First-principles data

When Cr substituting for Pt in NbSnPtS6 (space group P3m1) (1 in 4) is calculated with rVV10, the DOS within ~0.4 eV of E_F is 0.401 states/eV per atom, the spin polarisation near the Fermi level is 16.49 %, the net spin magnetization integrated over the cell is 2.618 μ_B and the largest local spin magnetic moment μ_spin is 2.484 μ_B.

We ran LDA on Zn_As in cubic As3 Ti4 (space group I-43d, cubic) (site fraction 1/12) and found that its DOS within ~0.4 eV of E_F is 0.762 states/eV per atom.

When Pd substituting for Ni in L12 Ni3Fe (space group Pm-3m) (1 in 24) is calculated with r2SCAN, the DOS within ~0.4 eV of E_F is 0.610 states/eV per atom, the spin polarisation near the Fermi level is -57.33 %, the net spin magnetization integrated over the cell is 42.05 μ_B and the largest local spin magnetic moment μ_spin is 3.241 μ_B.

When monoclinic Nb5 P8 Ta3 (space group Cm, monoclinic) is calculated with r2SCAN, the DOS within ~0.4 eV of E_F is 0.193 states/eV per atom.

We ran TPSS on Rh substituting for Ir (13-fold site) in Ir3Si (space group I4/mcm) (16.7% Rh) and found that its DOS within ~0.4 eV of E_F is 0.647 states/eV per atom.

When W_Mo (next to 4 Mo and 12 Ru) in rhombohedral Mo3 Ru7 Ti3 (space group R3m, rhombohedral) (site fraction 1/12) is calculated with PBEsol, the DOS within ~0.4 eV of E_F is 1.193 states/eV per atom.

When triclinic Ag5 Al9 Ca6 Pd1 (space group P1, triclinic) (far configuration) is calculated with SCAN+rVV10, the DOS within ~0.4 eV of E_F is 0.433 states/eV per atom.

We ran OFR2 on Ca_Sr in hexagonal As2 Cu1 Pd1 Sr2 (space group P-6m2, hexagonal) (site fraction 1/8) (remark: doubtful) and found that its DOS within ~0.4 eV of E_F is 0.273 states/eV per atom.

We ran r2SCAN+SOC on Bi_Cu in orthorhombic Ba2 Cu1 O3 (space group Immm, orthorhombic) (x_Bi = 20%) (remark: doubtful: the cells may differ in a second way, such as a distortion that only some of them made, so their differences needn't come from the stated change) and found that its DOS within ~0.4 eV of E_F is 0.172 states/eV per atom.

When Nb_Ta (site 3 of 3) in trigonal Al2 C4 Ta5 Zr1 (space group P-3m1, trigonal) (site fraction 1/20) is calculated with HISS, the DOS within ~0.4 eV of E_F is 0.194 states/eV per atom.

When Sb_Sn in orthorhombic Sn1 Ti2 (space group Cmcm, orthorhombic) (site fraction 1/12) is calculated with r2SCAN, the DOS within ~0.4 eV of E_F is 1.024 states/eV per atom.

We ran r2SCAN+SOC on monoclinic As1 Rh2 Sb1 (space group P2₁/c, monoclinic) and found that its DOS within ~0.4 eV of E_F is 0.449 states/eV per atom.